Simulation summary

We ran r²SCAN on ScHS (P-6m2) (carriers: holes, per-atom: 0.1) and found that its r2SCAN superconducting transition temperature at a doping of 0.1 holes per atom is 14.8 K, its anisotropic Tc at a doping of 0.1 holes per atom (r2SCAN) is 15.3 K, its e-ph coupling parameter for 0.1 doped holes per atom using the r²SCAN functional is 0.74 and its logarithmic average frequency of the Eliashberg function α²F(ω) from r2SCAN with 0.1 doped holes per atom is 34.0 meV. When Be2Li4P2Se (P-3m1) (carriers: holes, per-atom: 0.1) is calculated with r²SCAN, the r2SCAN superconducting transition temperature at a doping of 0.1 holes per atom is 7.2 K, the anisotropic Tc at a doping of 0.1 holes per atom (r2SCAN) is 9.4 K, the e-ph coupling parameter for 0.1 doped holes per atom using the r²SCAN functional is 0.90 and the logarithmic average frequency of the Eliashberg function α²F(ω) from r2SCAN with 0.1 doped holes per atom is 9.8 meV.